DFT results

r2SCAN+rVV10 run on W2SSeTe2 (P3m1), neutral H interstitial, 24-atom cell, from the pure elements finished: defect formation energy = 1.0 eV
SevenNet-0 (machine-learned potential) run on Zn₃Na₂Te₄ (P4̄3m) finished: energy of formation = -0.5 eV per atom
MS2 run on θ-Al2O3 (C2/m), (100) surface, 5.8 Å film finished: calculated smallest direct gap = 4.806 eV [measured: bulk Al2O3 (sapphire, R-3c): band gap 9.0 eV]
PBEsol run on (100) Al₄YN₅ surface (C2/m), 17.4 Å film finished: surface energy = 2.7 J/m²
PET-OMat-S (machine-learned potential) run on InGd₃N (Pm3̄m) finished: energy of formation = -1.0 eV per atom
PBE run on GaPt, (110)-oriented slab, about 10 Å thick, with Ge for the outermost Ga finished: work function = 4.8 eV
LDA run on Sn, (110)-oriented slab, about 10 Å thick finished: work function = 4.5 eV
SevenNet-0 (machine-learned potential) run on (112̄0) Nb₂CN surface (R3̄m), 6.3 Å film finished: surface energy = 2.0 J/m²
PBE+D3(BJ) run on HgO (P3221), under -0.75% of biaxial strain in the (0001) plane finished: lattice constant a = 3.622 Å, lattice constant c = 8.863 Å [measured: unstrained HgO (trigonal, P3121): a = 3.577, c = 8.681 Å]
PBEsol run on (010) YLaO₃ surface (P2₁/m), 7.5 Å film finished: surface energy = 1.2 J/m²
PBEsol+D3 run on Mg₆SiSn₂ (Immm) finished: energy of formation = -0.2 eV per atom
PBE+D3(BJ) run on ordered SbTe₀.₅Se₀.₅ (P3m1) finished: lattice constant a = 4.196 Å, lattice constant c = 22.68 Å
MACE-MPA-0+D3(BJ) (machine-learned potential) run on In₃NP₂ (Pm), substitutional Ge impurity at the N site (Ge(N)) (site 2 of 2), 1 in 4 finished: substitution energy = 0.5 eV
r²SCAN run on (100) Al₄Sr surface (I4/mmm), 6.6 Å film finished: density of states within about 0.2 eV of the Fermi level = 0.522 states/eV per atom
RPBE run on C40 NbSi2 (P6422), (0001) surface, 11.0 Å film finished: calculated band gap = 0.0 eV [measured: bulk NbSi2 (P6222): band gap 0 eV (a metal, no gap)]
PBE+D4 run on Ga8Se7S (P3m1), neutral Se vacancy (site 4 of 7), 48-atom cell, from the pure elements (remark: doubtful: it includes the strain energy of another functional's geometry) finished: defect formation energy = 2.8 eV
SevenNet-l3i5 (machine-learned potential) run on ordered ZnIn₀.₅Ga₀.₅AlO₄ (C2/m) finished: transverse speed of sound in a polycrystal = 3.780 km/s, elastic Debye temperature = 567.3 K
r²SCAN run on ZnCdMgO₃ (Cm) finished: energy of formation = -1.9 eV per atom
PBE run on Al₃CuNi (P3m1) finished: density of states within about 0.2 eV of the Fermi level = 0.199 states/eV per atom
PBE run on SiGe (R3m), B substituting for Si (next to 4 Si), 1 in 16 finished: lattice constant a = 3.916 Å, lattice constant c = 38.57 Å, mean distance from the doped site to its 4 nearest neighbours = 2.128 Å, change in volume per atom = -2.818 %
PBEsol run on NbBiZn₂N₄ (Pm), substitutional Sn impurity at the Bi site (Sn(Bi)), under -0.75% of biaxial strain in the (010) plane (on the ordered crystal's own axes), 1 in 4 finished: substitution energy = -0.6 eV
PBE run on ordered Ga₀.₅Al₀.₅As₀.₅Sb₀.₅ (Pm) finished: volume = 27 Å³ per atom
WC run on (100) VHfO₄ surface (P4̄2₁m), 9.3 Å film finished: largest spin moment on one atom = 1.442 μB
LDA run on Co₂CaP₂ (I4/mmm), neutral Ca monovacancy (V(Ca)), 25-atom cell finished: density of states within about 0.4 eV of the Fermi level = 0.710 states/eV per atom, spin polarisation near the Fermi level = 4.63 %, net spin moment of the cell = 4.976 μB, largest spin moment on one atom = 0.474 μB
optB86b-vdW run on fluorite CdF2 (Fm-3m), (110) surface, 7.5 Å film (remark: doubtful: it includes the strain energy of another functional's geometry) finished: surface energy = 0.7 J/m²
r²SCAN run on ordered In₀.₄Ga₀.₆Sb (P1), neutral Ga monovacancy (V(Ga)) (site 2 of 3), 30-atom cell (remark: doubtful) finished: net spin moment of the cell = 1 μB, largest spin moment on one atom = 0.114 μB
LDA run on alpha-ZrNI (Pmmn) finished: volume = 23 Å³ per atom
SevenNet-l3i5 (machine-learned potential) run on (112̄0) GaBNSb surface (R3m), 7.0 Å film finished: surface energy = 0.1 J/m²
r²SCAN run on Au4Al5Ga3 (P-43m) finished: calculated band gap = 0.0 eV
SevenNet-0 (machine-learned potential) run on InCuSTe (R3m), substitutional Cd impurity at the Cu site (Cd(Cu)), 1 in 7 finished: substitution energy = -0.7 eV
r²SCAN run on CoTiGe (P6̄2m) finished: density of states within about 0.4 eV of the Fermi level = 0.650 states/eV per atom, spin polarisation near the Fermi level = 1.90 %, largest spin moment on one atom = 0.740 μB
PBEsol run on HfTaC2 (R-3m), (11-20) surface, 9.6 Å film finished: surface energy = 3.8 J/m²